formula	space group	case	theory	result
tetragonal Au3Cr	I4/mmm	-	PBEsol	density of electronic states g(E) within roughly 0.4 eV on either side of the Fermi level 0.353 states/eV per atom; highest spin magnetic moment among all atomic sites 3.684 μB
rhombohedral GaPtSc4Zn2	R-3m	Hf substitutional on Sc (8-fold site), 1 of 16 replaced	r²SCAN-L	density of electronic states g(E) within roughly 0.4 eV on either side of the Fermi level 0.573 states/eV per atom
Mo6SnSe8	R-3	-	HSE06	density of electronic states g(E) within roughly 0.4 eV on either side of the Fermi level 0.345 states/eV per atom
tetragonal CoFe5Rh2	I4/mmm	-	LDA	density of electronic states g(E) within roughly 0.4 eV on either side of the Fermi level 0.963 states/eV per atom; spin polarization near E_F -39.92 %; Hill-averaged shear modulus G_H 98.58 GPa; Hill Young's modulus E_H 258.8 GPa; highest phonon frequency at q = 0 for the cell used in the calculation 335.0 cm-1; highest spin magnetic moment among all atomic sites 2.819 μB
hcp Ru	P63/mmc	substitutional Au atom, 1 of 36 replaced	LDA	density of electronic states g(E) within roughly 0.4 eV on either side of the Fermi level 0.799 states/eV per atom
ZrTiSe3Te	P3m1	neutral Te vacancy, 54-atom cell	r2SCAN	density of electronic states g(E) within roughly 0.4 eV on either side of the Fermi level 0.374 states/eV per atom
monoclinic Eu2O3	-	-	PBEsol	density of electronic states g(E) within roughly 0.4 eV on either side of the Fermi level 1.925 states/eV per atom; spin polarization near E_F 100 %; highest spin magnetic moment among all atomic sites 6.090 μB
trigonal AsGaIn2P2	P-3m1	neutral antisite In on the P sublattice, supercell of 24 atoms	optB88-vdW	density of electronic states g(E) within roughly 0.4 eV on either side of the Fermi level 0.384 states/eV per atom
TiSnNbS6	Cm	-	rVV10	density of electronic states g(E) within roughly 0.4 eV on either side of the Fermi level 0.368 states/eV per atom
monoclinic AsGa3In3N5	Cm	C substitutional on N (site 4 of 5), 1 of 15 replaced	PBEsol	density of electronic states g(E) within roughly 0.4 eV on either side of the Fermi level 0.045 states/eV per atom
triclinic ordered Hf4.75Ti0.25N2	P1	-	r2SCAN	density of electronic states g(E) within roughly 0.4 eV on either side of the Fermi level 0.523 states/eV per atom
ZrV2B2	I4/mmm	-	r2SCAN	density of electronic states g(E) within roughly 0.4 eV on either side of the Fermi level 0.495 states/eV per atom
tetragonal Al2CuPd	P4/mmm	Co substitutional on Cu, 1 of 8 replaced	PBEsol	density of electronic states g(E) within roughly 0.4 eV on either side of the Fermi level 0.263 states/eV per atom
Ti2NAs	R3m	-	PBEsol	density of electronic states g(E) within roughly 0.4 eV on either side of the Fermi level 0.307 states/eV per atom
trigonal PdScSi	P31m	Y substitutional on Sc, 1 of 9 replaced	HSE03	density of electronic states g(E) within roughly 0.4 eV on either side of the Fermi level 0.427 states/eV per atom
cubic Ag7Rh	Fm-3m	-	HSE06	density of electronic states g(E) within roughly 0.4 eV on either side of the Fermi level 0.305 states/eV per atom; Hill-averaged shear modulus G_H 31.96 GPa; Hill Young's modulus E_H 86.99 GPa; elastic constant C11 126.5 GPa; elastic constant C12 93.11 GPa; elastic constant C44 49.27 GPa
trigonal IrRu2Sc3	P-3m1	-	r2SCAN	density of electronic states g(E) within roughly 0.4 eV on either side of the Fermi level 0.578 states/eV per atom
trigonal BaIrO6Rh	P312	-	PBEsol	density of electronic states g(E) within roughly 0.4 eV on either side of the Fermi level 0.640 states/eV per atom
HfZrSn	Pnma	-	r²SCAN+SOC	density of electronic states g(E) within roughly 0.4 eV on either side of the Fermi level 0.756 states/eV per atom
orthorhombic Cr4FeMgO8	Imm2	-	r2SCAN	density of electronic states g(E) within roughly 0.4 eV on either side of the Fermi level 0.093 states/eV per atom; spin polarization near E_F -98.83 %; highest spin magnetic moment among all atomic sites 3.534 μB
trigonal GeSiSn2Te6	P31m	-	rev-vdW-DF2	density of electronic states g(E) within roughly 0.4 eV on either side of the Fermi level 0.362 states/eV per atom; enthalpy of mixing ΔH_mix from the P-31m end members SnSiTe3 and SnGeTe3 1.296 meV/atom
γ-N3Nb4	-	Mg substitutional on Nb (4-fold site), 1 of 20 replaced	r²SCAN+SOC	density of electronic states g(E) within roughly 0.4 eV on either side of the Fermi level 0.379 states/eV per atom
trigonal C2NbTa2W	P3m1	neutral antisite Nb on the W sublattice, supercell of 24 atoms	HISS	density of electronic states g(E) within roughly 0.4 eV on either side of the Fermi level 0.265 states/eV per atom
La8SnBi4Te3	R-3m	Sb substituting for Bi (site 1 of 2), 1 in 8	r2SCAN	density of electronic states g(E) within roughly 0.4 eV on either side of the Fermi level 0.334 states/eV per atom